With HSE06 ΔSCF on r2SCAN+rVV10 geometries, we obtain for an I atom (in I2Sb; bonded to Sb; one of 2 alike) of the adsorbed product of the step O-H* + SbI3 → O-SbI2* + HI on (101) surface of α-cristobalite SiO<sub>2</sub> with a single-silanol density of 4.9 nm⁻² (coverage 0.61 × 10¹⁴ cm⁻²) (remark: its lab check passed, but had no case like this; the product may have lower forms; less sure, as electrons probably drifted into a level that the hole pulls down) a core-level I 3d5/2 binding energy (from the vacuum level of the adsorbate-free surface, calibrated to one measured line) of 625.44 eV.